Computed values

[GGA-PBEsol] chalcopyrite CuInSe2 [I-42d], (110) surface, 8.2 Å film: surface energy = 0.41 J/m^2
[GGA-PBE] Y3SiF5 [P-62m, No. 189], neutral F-site vacancy (V(F)) (2-fold site), 27-atom supercell (remark: doubtful): net spin magnetisation per cell = 0.334 Bohr magnetons, maximum spin magnetic moment on a single atom = 0.045 Bohr magnetons
[PET-OMAD-S (machine-learned potential)] TiSSe [P6_3mc, No. 186] (remark: doubtful: it includes the strain energy of another functional's geometry): heat of formation = -1.25 eV/atom
[r²SCAN] HfTaNb4N6 [Amm2, No. 38], neutral Nb-site vacancy (V(Nb)) (site 1 of 4), 24-atom supercell, referenced to the pure elements (remark: doubtful: it includes the strain energy of another functional's geometry): formation energy = 2.75 eV
[DFT-LDA] Sb2SeTe2 [R3m, No. 160], 2D sheet, N = 2 layers (remark: doubtful): E_vac − E_CBM = 4.37 eV
[PBE+D3(BJ)] SnGeSe4 [P-3m1, No. 164], neutral Ge antisite on the Sn site (Ge(Sn)), 36-atom supercell: mean radial shift ⟨Δr⟩ of the defect's first neighbours (negative if inward) = -0.111 Å, maximum atomic displacement in the host lattice = 0.123 Å
[PET-OMat-S (machine-learned potential)] NiAsO3 [R3m, No. 160]: volume = 13.6 Å^3/atom
[SCAN] MoSe2, V substituting for Mo in a sheet, 14.3% V: net spin magnetisation per cell = 1 Bohr magnetons, maximum spin magnetic moment on a single atom = 0.637 Bohr magnetons
[HSE06@PBE] HgZn2S2Se [Imm2, No. 44], (100) face, 7.9 Å thin film: valence band maximum below the vacuum level = 6.43 eV
[MACE-MPA-0 (machine-learned potential)] CuFeSe2 [P3m1, No. 156]: lowest q = 0 optical phonon frequency ν_opt (minus sign if imaginary) = 44.63 cm^-1
[revTPSS] RuNiSi4 [P4/mmm], Pd substituting for Ru, 1 in 4 (remark: doubtful: it includes the strain energy of another functional's geometry): substitutional energy = 0.05 eV
[GGA-PBEsol] RhCo2 [Immm, No. 71]: lattice constant a = 2.581 Å, b-axis lattice constant = 3.539 Å, unit-cell edge length c = 7.704 Å, calculated density = 10.42 g/cm^3, mean distance to the closest neighbouring atom = 2.514 Å, shortest nearest-neighbor distance = 2.504 Å
[optB88-vdW] B2 PtAl [Pm-3m, No. 221], (110) face, 10.9 Å thin film: density of states within about 0.2 eV of the Fermi energy = 0.407 states/eV per atom
[GGA-PBEsol] Ta2WMoAl12 [Pmmm, No. 47]: lattice constant a = 3.815 Å, b-axis lattice constant = 7.625 Å, unit-cell edge length c = 8.377 Å
[GGA-PBEsol] LuYO3 [P2/m]: calculated energy band gap = 3.96 eV
[DFT-LDA] Co4Pd3, (100)-cut slab, ~10 Å thick ({211} of the parent cubic lattice), outermost Pd replaced by Pt: WF = 5.26 eV
[AM05] PdNiSi2 [Pmc2_1, No. 26], (010) face, 17.8 Å thin film: WF = 4.21 eV
[GGA-PBE] shandite-type Co3Sn2S2 (remark: doubtful: it includes the strain energy of another functional's geometry): heat of formation = -0.33 eV/atom
[WC] Ni2ZnCu [Fm-3m, No. 225], (110) face, 6.0 Å thin film (remark: doubtful): density of states within about 0.2 eV of the Fermi energy = 0.617 states/eV per atom
[PBE+D3] KAgSb2S4 [C2], (100) surface, 6.8 Å film (remark: doubtful: it includes the strain energy of another functional's geometry): surface energy = 0.22 J/m^2
[r²SCAN+SOC] TiTaSi4 [C2, No. 5], Ti-site Sc (Sc(Ti)), substitution level 1/5 (remark: doubtful: it includes the strain energy of another functional's geometry): substitutional energy = -0.03 eV
[MACE-MPA-0 (machine-learned potential)] TiSnSi2O8 [P3m1, No. 156] (remark: doubtful: the cell and its end members may not have kept one structure): E_mix (ref. TiSi3O8 and TiSn3O8, both P3m1) = 14.93 meV per atom
[GGA-PBEsol] rock-salt TiN [Fm-3m], (001) surface, 10.5 Å film: surface energy = 1.51 J/m^2
[DFT-LDA] Ge2S2TeSe, 2D sheet: density of states within about 0.4 eV of the Fermi energy = 0.318 states/eV per atom